Simulation summary

* Pd5SbGe (P4/mmm): MACE-MPA-0 (machine-learned potential) bulk modulus 135 GPa
* Pd-Pt-Sn compound Pd$_{2}$PtSn (No. 123): rVV10 elastic constant C13 124.3 GPa, elastic constant C33 216.7 GPa, elastic constant C44 69.71 GPa, Poisson's ratio (Hill average) 0.338, longitudinal speed of sound in a polycrystal 4.253 km/s, transverse speed of sound in a polycrystal 2.105 km/s
* S3 Se5 Sn3 Ti1 (No. 156): PET-MAD-S 1.6+D3(BJ) (machine-learned potential) volume 24.0 Å³/atom
* CdSiP2 (I-42d), +2% biaxial strain in the (100) plane, other dimensions held: optB88-vdW theoretical smallest direct gap 1.570 eV; vs lab value: unstrained CdSiP2 (chalcopyrite, I-42d): smallest direct gap = 2.65 eV (293 K, thermoreflectance)
* Cd-Pt-Ni-Pb compound CdPtNiPb (No. 216): LDA theoretical band gap 0.00 eV
* barium lanthanum copper oxide BaLaCuO$_{4}$ (No. 107): r2SCAN (remark: without LO-TO splitting) top optical phonon 561 cm-1
* S1 Se2 Sr3 (No. 71): PBEsol static permittivity 11.7
* Ca-Mg-Cu compound CaMg$_{2}$Cu$_{2}$ (No. 139): LDA volume 19.2 Å³/atom
* Mn1 Se4 Te2 W2 (No. 156): LDA (remark: not the ground state; doubtful) volume 21.4 Å³/atom
* tungsten indium oxide WInO$_{4}$ (No. 14): PBEsol (remark: without LO-TO splitting) top optical phonon 763 cm-1
* Mg-Cu-Sn compound Mg$_{2}$CuSn (No. 216): WC density of states within about 0.2 eV of the Fermi level 0.426 states/eV per atom
* titanium vanadium tungsten nitride TiVW$_{2}$N$_{2}$ (No. 44): LDA volume 11.1 Å³/atom
* Li3LuSc2Te6 (P-31m): MACE-MPA-0 (machine-learned potential) energy of formation -1.24 eV/atom
* magnesium zinc cadmium selenide Mg$_{4}$ZnCdSe$_{6}$ (No. 12): HSE06 theoretical band gap 1.65 eV
* Ba-Mg-Zn compound BaMg$_{2}$Zn$_{2}$ (No. 65): r2SCAN (remark: doubtful) density of states within about 0.2 eV of the Fermi level 0.554 states/eV per atom
* Ca1 S2 Se1 Te1 Zn3 (No. 25): HSE06 elastic Debye temperature 233.9 K
* Mg-Zr-Rh compound MgZr$_{2}$Rh (No. 99), under uniaxial strain of +1% in the [110] direction: HSE06 density of states within about 0.2 eV of the Fermi level 0.378 states/eV per atom, mean Fermi velocity 4.913 10⁵ m/s, energy relative to the unstrained cell 0.886 meV/atom, uniaxial stress, positive in tension 1.327 GPa
* tin indium sulfide SnIn$_{4}$S$_{7}$ (No. 164): r2SCAN theoretical smallest direct gap 1.386 eV
* sodium palladium oxide Na$_{2}$Pd$_{3}$O$_{4}$ (No. 71), under uniaxial strain of +2% in the [001] direction: r2SCAN lowest optical phonon at the zone centre (negative if imaginary) 74.29 cm⁻¹
* VCo3Si4 (R3): r2SCAN (remark: without LO-TO splitting) top optical phonon 460 cm-1
* barium gold arsenide Ba$_{2}$AuAs (No. 160): PBEsol lowest optical phonon at the zone centre (negative if imaginary) 51.84 cm⁻¹
* scandium tantalum vanadium oxide Sc$_{6}$TaVO$_{2}$ (No. 225): HSE06 density of states within about 0.2 eV of the Fermi level 0.626 states/eV per atom, spin polarisation near the Fermi level -29.74 %, largest spin moment on one atom 3.175 μB
* Mg2HgZnTe4 (R3m): PET-MAD-S 1.6 (machine-learned potential) bulk modulus 38 GPa
* In4Sb3P (Cm), +2% uniaxial strain along [001], other dimensions held: r2SCAN mean distance to the nearest neighbour 2.723 Å, shortest distance from Sb to its first shell of neighbours 2.802 Å, longest distance from Sb to its first shell of neighbours 2.895 Å